Computed values

We ran PET-MAD, on structures that it relaxed and DFT didn't on the (100) surface of TiNbSi3Sb in Cmcm (remark: on (100), nearest to Nb) and found that its dissociation barrier of adsorbed H$_{2}$ (MLIP, on MLIP-relaxed structures) is 0.18 eV, its transition-state energy E$_{TS}$ for dissociative adsorption of H$_{2}$ (ML force field for both relaxation and energies) is -0.35 eV and its dissociative adsorption energy of H$_{2}$ with fragments on neighboring sites, relaxed and evaluated with a machine-learned potential is -1.16 eV.